DFT results

compound & symmetry & case & theory & remark & result \\
\hline
As2 Ga4 P1 Sb1 & I-4, #82 & - & DFT-HSE06 & - & formation energy per atom -0.39 eV/atom \\
β-PtO$_2$(110) surface & - & 12.7 Å film & BLYP & doubtful: it includes the strain energy of another functional's geometry & surface energy γ 0.96 J/m2 \\
Ta2CrCo & P4/mmm & - & DFT-HSE06 & - & DOS within ~0.4 eV of E$_F$ 0.549 states/eV per atom \\
Co1 Ti2 & Fd-3m, #227 & - & OFR2 & doubtful: it includes the strain energy of another functional's geometry & formation energy per atom -0.29 eV/atom \\
La3CrAl3Ge2 & P-62m & - & rMS-RPBEl & - & DOS within ~0.2 eV of E$_F$ 0.345 states/eV per atom; degree of spin polarisation around E$_F$ -18.70 %; largest on-site spin moment 3.207 Bohr magnetons \\
Ca2 Ga4 In1 Zn3 & C222, #21 & - & HSEsol & - & DOS within ~0.4 eV of E$_F$ 0.261 states/eV per atom \\
Ba2CuSi2O7 & C2/c & neutral Ar interstitial, 24-atom cell & DD-RSH-CAM & - & computed HOMO-LUMO gap 7.053 eV; net spin magnetic moment per cell 2 Bohr magnetons; largest on-site spin moment 0.891 Bohr magnetons \\
Al7 As5 Ga1 P3 & Pm, #6 & point defect Cd$_{Al}$ (site 6 of 7), 1 in 14 & DFT (LDA) & doubtful: it includes the strain energy of another functional's geometry & substitution energy 1.67 eV \\
Au2 Nb3 & I4/mmm, #139 & point defect Li$_{Au}$, 1 in 10 & DFT-PBEsol & - & substitution energy 0.54 eV \\
Au1 Cu2 Ge1 Te4 & I-42m, #121 & point defect S$_{Te}$, 1 in 16 & DFT-PBEsol & - & DOS within ~0.4 eV of E$_F$ 0.410 states/eV per atom \\
Pt2 Se8 Sn1 V1 & C2/m, #12 & - & rVV10 & - & formation energy per atom -0.37 eV/atom \\
Mg1 S1 Se5 Zn5 & Pm, #6 & - & DFT-r2SCAN & - & formation energy per atom -0.96 eV/atom \\